Calculated properties

According to DFT-LDA, tetragonal OSeSr2 (P4/mmm) (remark: doubtful: it includes the strain energy of another functional's geometry) has an energy of mixing from SrO and SrSe in the Fm-3m structure of 377.4 meV/atom.